With r2SCAN+rVV10, we obtain for the band of the Si-O stretch of OH bonded to Si (mixed with the bend of OH bonded to Si; motion of the slab's own bonds; the higher in wavenumber of 2 such; one mode per cell) at the reacting site after the step O-H* + O-MoCl4* → (O)2MoCl3* + HCl (earlier: MoCl5 binds at O-H and loses Cl as HCl) on a-SiO2 terminated by OH at an areal density of 4.1 nm⁻² (1.5 nm² cell) (remark: such values missed their lab check in r2SCAN+rVV10; one small patch, and a learned potential made the glass; the product may have lower forms) a harmonic wavenumber of 1065 cm-1.